Simulation summary

Compound	Space group	System	Method	Remark	Result
InGaZnO₄ in the amorphous phase	-	Ga atom (neighbours O at 1.85 and 1.89 Å; H at 1.55 Å; nearest metal Zn at 2.69 Å; 1.55 Å from the defect) at an O vacancy holding one H (charge 0; as H on metal; the missing O was bonded to 1 In, 1 Ga and 1 Zn; nearest metals Ga at 1.6 Å, In at 1.8 Å, Ga at 2.6 Å, Ga at 3.5 Å and Ga at 3.6 Å)	HSE06 on r²SCAN geometries	a learned potential made the glass; the structure isn't a minimum in HSE06; this form is never the stable one in HSE06	site-projected s spin magnetisation (PAW sphere) 0.004 electrons; p component of the local spin magnetization in the PAW sphere 0.130 electrons; d contribution to the atomic spin moment inside the PAW sphere 0.016 electrons
the gas-phase dissociative ionization e⁻ + TeH(SMe) → TeH⁺ + SMe + 2 e⁻	-	-	B2GP-PLYP-D3(BJ)//ωB97X-D3(BJ)	not checked against measurements	thermochemical threshold at 0 K 11.00 eV
Si dangling bond (backed by two Si and one O) with added H near the interface of La-doped HfO2/SiO2 on Si(001)	-	0.4 Å into the Si from interface 4, the lower (001) face of Si against SiO2	HISS	one site in one model; a lower structure may be missing; the same calculation in HSE06 missed its lab check	H binding energy at fixed charge state q = 0 (free-atom reference, positive = bound) 3.71 eV; H detachment energy to a free atom (electron chemical potential at the Si valence band top, positive if bound) 3.34 eV; energy gained on binding a free hydrogen atom when the Fermi level lies at silicon mid-gap 3.71 eV; E_bind (isolated H atom reference, EF = E_CBM(Si), > 0 if bound) 3.71 eV
(0001) surface of ruthenium with every fcc hollow occupied by one hydrogen atom	-	surface Ru atom (bonded to 2 H and 9 Ru; level with the adsorbate-free surface's top heavy atom) beside reacted ClF3 (split into ClF2 (on Ru) and F (on Ru)), coverage 0.99 per nm²	PBEsol ΔSCF on r²SCAN+rVV10 geometries	its lab check passed, but had no case like this; other products may be lower	Fermi-referenced Ru 3d5/2 XPS binding energy calibrated to a single measured peak 279.71 eV; Ru 3d5/2 binding energy shift relative to the substrate peak -0.28 eV
gas-phase reaction Bi(vinyl)3 → Bi(vinyl)2 + vinyl	-	-	r²SCAN-D4//PBE0-D3(BJ)	not checked against measurements	enthalpy of bond dissociation at 298 K 208.3 kJ/mol
ZrO2	Pca21	Sb on Zr's site, in the growth that favours it most, with chemical potentials relative to the elements of -0.57 eV for Sb and -7.27 eV for Zr	r²SCAN with HSE06 band edges	not checked against measurements	defect formation energy at the valence band maximum (q = +1) -2.14 eV; defect formation energy at the valence band maximum (q = 0) 1.33 eV; defect formation energy at the valence band maximum (q = -1) 4.27 eV; formation energy (EF = Eg/2) 0.61 eV
amorphous phase of In-Ga-Zn-O with 3:1:2 cation stoichiometry	-	O atom (neighbours Ga at 1.83 Å (which has 5 O), In at 2.09 Å (5 O), In at 2.10 Å (5 O); 3.17 Å from the defect) at an O vacancy holding one H (charge +1; as H on metal; the missing O was bonded to 4 In; nearest metals In at 2.0 Å, In at 2.3 Å, In at 2.4 Å, In at 2.4 Å and In at 3.4 Å)	DFT (r2SCAN)	such values missed their lab check; a learned potential made the glass; the structure isn't a minimum in HSE06; includes a lasting rearrangement of the glass	¹⁷O NMR quadrupolar coupling parameter C_Q 4.27 MHz; EFG asymmetry parameter η 0.10
C2H4 adsorbed on Al-terminated RuAl(100)	-	-	detailed balance with unit sticking on RPBE//rev-vdW-DF2	the same calculation in rev-vdW-DF2 missed its lab check on binding energies	log10 k_des (s⁻¹) at 200 °C 11.5; log10 k_des (s⁻¹) at 300 °C 12.4; log10 k_des (s⁻¹) at 400 °C 12.9
amorphous phase of In-Ga-Zn-O with 2:1:1 cation stoichiometry	-	O atom (bonded to 2 In and 1 Ga; 2.61 Å from the defect) at interstitial H (charge -1; as H on metal; nearest metals In at 1.8 Å, In at 1.9 Å, Ga at 2.8 Å, In at 3.4 Å and Ga at 3.5 Å)	DFT (r2SCAN)	such values missed their lab check; a learned potential made the glass; usually not the lowest form at this charge; the sign means little, as η is near 1	¹⁷O NMR quadrupolar coupling parameter C_Q 4.81 MHz; EFG asymmetry parameter η 0.91
free-standing HfO₂ slab (parent phase: polar orthorhombic Pca21, orientation: (111), cation layers: 5)	-	polar axis c, with 4 × (O replaced by 2 F) on each face per 45 Å² cell	one-shot HSE06 on r²SCAN+rVV10 orbitals and geometries	not checked against measurements; the k-mesh can miss a band edge	IE (positive polar face) 8.99 eV; IE of the P⁻ face 10.37 eV; depth of the conduction band minimum below the vacuum level of the positive polar face 3.54 eV; electron affinity E_vac − EC on the side with negative bound polarization charge 4.92 eV; calculated E_gap (counting any surface states) 5.45 eV
polar dissociation of an isolated MoOCl(OH) molecule to MoO(OH)⁺ and Cl⁻ by electron impact	-	-	B2GP-PLYP-D3(BJ)//ωB97X-D3(BJ)	not checked against measurements	thermochemical threshold at 0 K 8.70 eV
clean W(110)	-	inhibitor layer of (dimethylamino)dimethyl(octyl)silane (bound by SiMe2(nOct)(NMe2) → SiC11H26N* + CH3*), 1.48 nm² cell	RPBE//r²SCAN+rVV10	r2SCAN+rVV10 missed its lab check on layers' densities and losses; this form may be reached only by further steps	coverage-dependent reaction energy per added molecule (0 to 0.7 molecules per nm²) -0.02 eV; coverage-dependent reaction energy per added molecule (0.7 to 1.3 molecules per nm²) 0.77 eV; coverage-dependent reaction energy per added molecule (1.3 to 2 molecules per nm²) 2.24 eV
[NiBr(H₂O)₅]⁺ cation in water	-	octahedral, triplet	ωB97M-V/SMD//B3LYP-D4 with 12 explicit outer waters	-	intrinsic atomic orbital charge summed over the explicit outer waters 0.31 e
Co at the CSL interface of Ru(0001) with two graphene layers	-	substituting on the most compressed Ru site, one solute atom per 0.82 nm², matched at 13:16 surface cells, rotated by 13.9°, graphene strained by -1% and -1%	r²SCAN+rVV10	not checked against measurements; an idealized interface, with no sites tried inside the graphene	segregation energy relative to a substitutional site in bulk Ru (negative = favorable segregation) -0.38 eV
gas-phase reaction BMe2(tBu) → BHMe2 + Me2C=CH2	-	-	transition-state theory on CCSD(T)//PBE0-D3(BJ)	not checked against measurements	base-10 logarithm of the high-pressure limiting rate constant (in s⁻¹) at 200 °C -3.7; base-10 logarithm of the high-pressure limiting rate constant (in s⁻¹) at 300 °C -1.0; base-10 logarithm of the high-pressure limiting rate constant (in s⁻¹) at 400 °C 0.9
clean TiN (100) facet	-	H2 adsorbed on a full inhibitor layer of 3-hexyne (bound by hexyne → C6H9* + ½ H2; 2.8 per nm²), 1.78 nm² cell	RPBE//r²SCAN+rVV10	r2SCAN+rVV10 missed its lab check on layers' densities and losses	adsorption energy for molecular (undissociated) adsorption, negative if favorable 0.05 eV
perovskite phase of GdScO₃	-	(001) film at -3% biaxial strain, space group P21/m, pseudocubic axes a ≤ b, single domain at 0 K and fixed strain	DFT (PBEsol)	not checked against measurements	smallest principal static dielectric constant εs,min 19.4; intermediate principal static dielectric constant 30.9; largest principal zero-frequency dielectric constant 33.0
C54 TiSi2(001) / 7 atomic planes of N-terminated rock-salt TiN(111) / C54 TiSi2(001) junction	-	listed from the bottom up, matched at 3:7:3 surface cells, strained by up to 3%, each crystal's close-packed rows turned from the last one's by 18° then 18°, with a the shortest axis and c the longest	RPBE	the same calculation in r2SCAN missed its lab check; an idealized interface	adhesive work between TiN and the TiSi₂ above it 2.08 J/m²
initially unpassivated cubic TaN(100) with chlorine adsorbed to an areal density of 5.2 atoms/nm²	-	0.77 nm² cell	r²SCAN+rVV10	r2SCAN+rVV10's magnetism here may be an artefact; the starting surface has a lower form	work function Φ 5.71 eV; ΔΦ relative to the unmodified surface 2.59 eV
perovskite cell of 8 BaTiO₃ units with co-substitution of 1 Ti by Y and 1 O by F	-	lowest arrangement found, stress-free, space group P1, pseudocubic axes a ≤ b ≤ c	DFT-LDA	the same calculation in PBEsol on the r2SCAN+rVV10 structure missed its lab check	electronic contribution to the permittivity along a 5.60; relative permittivity at optical frequencies for E ∥ b 5.54; high-frequency dielectric constant along c 5.35
clean Cu(111)	-	RuO4 adsorbed on a full inhibitor layer of (dimethylamino)dimethyl(octyl)silane (bound by SiMe2(nOct)(NMe2) → SiC12H28N* + ½ H2; 1.3 per nm²), less one molecule per cell,, 1.48 nm² cell, gas at 10 Pa	transition-state theory on r²SCAN+rVV10	not checked against measurements; with estimated vibrations	log10 of the fractional coverage of physisorbed or chemisorbed intact molecules in equilibrium with the gas at 250 °C, not counting reactions 0.0
V_O with added H near the a-SiO₂/a-InGaZnO₄ interface (model 2)	-	0.5 Å into the amorphous InGaZnO4 from interface 2	HISS	one site in one model; the glass itself may hold the carrier; the passivant doesn't stay bonded at the defect; includes a wider rearrangement of the stack; the same calculation in HSE06 missed its lab check	ε(+3/+1) − E_VBM, a-InGaZnO₄ 3.17 eV
the gas-phase reaction Pb(OMe)2 → Pb(OMe) + OMe	-	-	PBE0-D3(BJ)	not checked against measurements	enthalpy of bond dissociation at 298 K 254.2 kJ/mol; entropy of reaction, ΔS_rxn (T = 298 K, P = 1 bar) 157 J/(mol K)
Si-terminated tetragonal WSi₂(112) with one W atom 5.1 Å below the surface replaced by Mg	-	-	RPBE on rescaled rev-vdW-DF2 geometries	the same calculation in rev-vdW-DF2 missed its lab check on pure metals	substitution energy of Mg for W relative to bulk Mg and bulk W 2.25 eV